Computed values

Within r2SCAN, Al substituting for Si at the interstitial-type Frank partial in silicon (space group Fd-3m, no. 227) (Burgers vector 1/3⟨111⟩, line along ⟨110⟩, fault plane (111), core structure: 5/7 ring, with every atom fourfold, one defect per 15.4 Å of line) (remark: not checked against measurements) is found to have a 0/-1 charge-state transition energy at the dislocation core, referenced to the bulk valence band edge of 0.27 eV.
Within ωB97M-V//ωB97X-D3(BJ), the gas-phase ion-pair formation e⁻ + As(tBu)Cl2 → AsCl2⁻ + tBu⁺ + e⁻ (remark: not checked against measurements; a ground state's spin is unsure) is found to have a thermochemical threshold at 0 K of 7.32 eV.
An As-on-O substitution in m-hafnium oxide (charge -1, on the O site with 3 Hf at 2.04 to 2.14 Å, atom: As with 5 Hf at 2.43 to 3.07 Å and 8 O at 2.73 to 3.07 Å, part of the defect) was studied in HSE06 ΔSCF on r²SCAN geometries (remark: such values missed their lab check), where its As 3d XPS chemical shift vs. As on the Hf site (q = +1) equals -6.74 eV.
Rh(C2H5)Cl2* → RhCl2* + C2H5* on Al/Rh-terminated RhAl(110) was studied in harmonic transition-state theory on RPBE//rev-vdW-DF2, where its log10(k1/s⁻¹), forward step, T = 200 °C equals 0.7, its log10(k1/s⁻¹), forward step, T = 300 °C equals 2.7, its log10(k1/s⁻¹), forward step, T = 400 °C equals 4.2 and its log₁₀(k_−1/s⁻¹), reverse step, per site with θ = 1 for each reacting adsorbate, T = 300 °C equals 1.9.
Within r2SCAN, an O atom (neighbours Ga at 1.84 Å (which has 5 O), Zn at 1.93 Å (4 O), Zn at 1.96 Å (4 O); 2.49 Å from the defect) at interstitial H (charge 0; as H on metal; nearest metals Zn at 1.8 Å, Ga at 1.9 Å, Ga at 2.8 Å, Ga at 2.8 Å and Zn at 3.1 Å) in a-InGaZnO (In:Ga:Zn = 1:3:2) (remark: a learned potential made the glass; this form is never the stable one in HSE06) is found to have an integrated s spin density within the atom's PAW sphere of 0.002 electrons and a np↑ − np↓ within the atomic PAW sphere of 0.111 electrons.
W2NiP3 (space group C2/m, no. 12) (r2SCAN-relaxed structure, b < c < a) was studied in HSE06, where its ρλ (constant λ, from direction-averaged σ) equals 24.2 ×10⁻¹⁶ Ω m².
a perovskite-type SrTiO3/SrHfO3 superlattice with (111) interfaces (layers alternately 3 and 1 cation planes thick, unstressed cell, SG P-1) was studied in r²SCAN+rVV10 (remark: not checked against measurements), where its largest oxygen shift from the ideal position equals 0.30 angstrom.
the reaction cyclo[C(CH3)(SiH2)CHCHCHCH]* → (MeCp)* + SiH2* on Sc/Si-terminated ScSi(010) (axes c < a < b) was studied in RPBE//rev-vdW-DF2 (remark: not checked against measurements; the program warned about an electronic state), where its reaction energy with each species adsorbed separately equals -1.19 eV.
Within r²SCAN on r²SCAN+rVV10 geometries, the reaction Si-O + NH3 → Si-NH2 + H-O of one molecule with one Si-O bond in MgSiO3 in non-crystalline form (one representative bond, r = 1.61 Å, attacked atom Si (neighbors O ×4), leaving atom O (neighbors Si ×1, Mg ×3, angles to the bond 82°/99°/113°)) (remark: the same calculation in r2SCAN+rVV10 missed its lab check on reaction energies; a learned potential made the glass; other bonds change too; the search is unsure in glasses with a metal; the attacked bond doesn't fully break) is found to have an energy of reaction from the separated gas molecule and glass, negative when energetically favored of 1.66 eV.
Within LAK on r²SCAN geometries, an In atom (bonded to 5 O; 3.67 Å from the defect) at interstitial H (charge -1; as H on metal; nearest metals Zn at 1.5 Å, Ga at 2.1 Å, In at 2.6 Å, In at 3.2 Å and Ga at 3.5 Å) in a-InGaZnO (In:Ga:Zn = 2:1:1) (remark: such values missed their lab check, which had only other elements; a learned potential made the glass; usually not the lowest form at this charge; the sign means little, as η is near 1) is found to have a QCC C_Q for In-115 of 163 MHz.
the dication [Ru(C2F3O2)(H2O)5]²⁺ in water (octahedral, doublet, ligand bound by 1 carboxyl O; ligand, in any protonation state: trifluoroacetate) was studied in B3LYP-D4/C-PCM with no outer waters, where its harmonic wavenumber of the highest-frequency mode equals 3779 cm^-1.
Within CCSD(T)//PBE0-D3(BJ), the gas-phase reaction Hf(NMe2)3(dmp) → Hf(NMe2)3 + dmp (dmp: 3-dimethylaminopropyl) (remark: not checked against measurements) is found to have a BDE at 298 K of 367.2 kJ/mol.
Acetic acid adsorbed on bare C54-TiSi2(001) (1.57 nm² cell) was studied in r²SCAN+rVV10 (remark: includes a rearrangement of the surface; the slab has a lower form), where its shift in the slab cell's dipole moment caused by adsorption (positive end towards vacuum counted as positive) equals 0.26 e Å, its change in work function upon adsorption equals -0.31 eV, its ZPVE contribution to the adsorption energy equals 0.04 eV and its harmonic ΔS of adsorption at 250 °C and 1 bar equals -221 J/(mol K).
Within CCSD(T)//ωB97X-D3(BJ), the gas-phase dissociation Co(allyl) → Co + allyl (remark: not checked against measurements) is found to have a bond dissociation energy at 0 K of 2.17 eV.
an interstitial N2 molecule in amorphous In-Ga-Zn oxide (In:Ga:Zn = 5:1:3) (at a site beside a void where it rests at charge 0 as an N2 molecule, with N bonded to In at 2.63 Å, and N bonded to Zn at 2.14 Å, Fermi level at the conduction band minimum, against N2 gas) was studied in HISS (remark: a learned potential made the glass; not checked against measurements; without dispersion; one site in one model), where its energy of formation for charge state 0 equals 2.04 eV.
An O atom (bonded to 1 In, 1 Ga and 1 Zn; to 1 In, 1 Ga and 2 Zn without the defect; 2.51 Å from the defect) at interstitial H (charge -1; as a hydroxyl; nearest metals Zn at 2.5 Å, Zn at 2.6 Å, In at 2.6 Å, In at 2.8 Å and Ga at 2.9 Å) in am-InGaZnO4 was studied in r2SCAN (remark: such values missed their lab check; a learned potential made the glass; metals trap two of the electrons, and in HSE06 such forms are almost never as stable as charge +1; includes a lasting rearrangement of the glass; the sign means little, as η is near 1), where its ¹⁷O C_Q equals 2.37 MHz and its asymmetry ηQ of the quadrupole coupling tensor equals 0.96.
Within HSE06 on r²SCAN+rVV10 geometries, a bilayer of WSSe (Se-W-S from the bottom) on WSSe (S-W-Se from the bottom) in AbA CbC stacking (sites lettered from the bottom, anions in capitals) (remark: not checked against measurements) is found to have a Γ-point valence band edge referenced to the upper vacuum level of -6.083 eV, a projected weight of the highest-energy valence band state on layer 1 from the bottom of 50 %, a projected weight of the highest-energy valence band state on layer 2 from the bottom of 50 %, an EC(K) − E_vac,top of -4.008 eV, a layer-projected weight of the conduction band minimum (CBM) on layer 1 from the bottom of 50 % and a layer-projected weight of the conduction band minimum (CBM) on layer 2 from the bottom of 50 %.
Within rev-vdW-DF2, the reaction AlH(N(CH3)2)2* → Al(N(CH3)2)2* + H* on Al/Co-terminated CoAl(110) (remark: this method missed its lab check) is found to have an energy barrier for the surface reaction from the adsorbed initial state of 0.09 eV and a transition-state energy referenced to the vapor-phase reactant of -3.21 eV.
Within ωB97M-V//r²SCAN+rVV10, the reaction In(CH3)3(g) + H* → In(CH3)2* + CH4(g) (exchange with a surface group; the molecule's C atom bonds to the surface group's H atom, and the rest of the molecule stays on the surface) at a surface N adatom on 2×2-reconstructed AlN(0001) surface with N adatoms and H coverage (surface cell area 1.00 nm²) (remark: not checked against measurements) is found to have an adsorption energy of the reactant before it reacts (negative values mean binding) of -1.08 eV, an overall reaction energy, from separated reactants to separated products of -0.91 eV, a reaction energy excluding product desorption (separated reactants to adsorbed products) of -1.08 eV and an E_des (product) of 0.17 eV.
The reaction O-H* + Hf(MeCp)2Me(OMe) → O-Hf(MeCp)2(OMe)* + CH4 (Hf(MeCp)2Me(OMe) = methoxo(methyl)bis(methylcyclopentadienyl)hafnium) on amorphous Ta2O5 with 4.7 OH per nm² (1.27 nm² cell) was studied in rev-vdW-DF2//r²SCAN+rVV10 (remark: r2SCAN+rVV10 missed its lab check on barriers; one patch of a glass that a learned potential made; the slab has a lower form), where its energy of the transition state with respect to the separated reactants equals -1.12 eV.
Within rev-vdW-DF2 on r²SCAN+rVV10 geometries, the reaction Si-F + HF → Si-F + HF of one molecule with one Si-F bond in FSG dielectric (SiOF) with [F] = 7 at.% (Si36F8O68) (for the bond that gave the lowest TS in the search) (remark: barely checked against measurements; the glass is a bond-switching model; probably about 0.2 eV too low, to judge by coupled cluster on molecules) is found to have an activation energy relative to the molecule's lowest-energy state next to the bond of 1.28 eV.
Within ωB97M-V/SMD//B3LYP-D4, aqueous Ga-O scission with HF2⁻ as the etching species (Ga(OH)2(H2O)-OGa(OH)2(H2O) cluster for Ga2O3) (with 3 extra explicit water molecules and 1 M etchant, route where the new group first attaches to the metal) (remark: this method missed its lab check; includes the metal's uptake of water; the metal may hold too few waters; forms with a further bridge, which can be much lower, were left out) is found to have a free energy of the pre-reaction complex with respect to the isolated reactants at 25 °C of 10.4 kJ/mol, a ΔG for forming the first intermediate, with the bond unbroken and a new non-water ligand on the metal, from the separate reactants at 25 °C of -9.8 kJ/mol, a free energy of intermediate 2, with the bond unbroken and a new non-aqua ligand on the metal centre, relative to the isolated reactants at 25 °C of -37.8 kJ/mol and a Gibbs energy ΔG of the post-reactive complex relative to the reactants at infinite separation (25 °C) of -16.3 kJ/mol.
A Sc-on-In substitution in indium phosphide was studied in DD-RSH-CAM, where its minimum Sc–P interatomic distance in charge state 0 equals 2.53 angstrom and its distance of the Sc atom from the lattice site, charge 0 equals 0.08 angstrom.
Within binary-encounter-Bethe (BEB) theory on Hartree-Fock orbitals with an ωB97M-V threshold, gaseous MoCp(CO)2(NO) (name: dicarbonyl(cyclopentadienyl)(nitrosyl)molybdenum) (remark: not checked against measurements; its ionization threshold is unsure; Hartree-Fock's electronic state may differ from DFT's) is found to have a maximum total EI cross section of 23.3 Å² and a peak position of the electron-impact ionization cross section of 82 eV.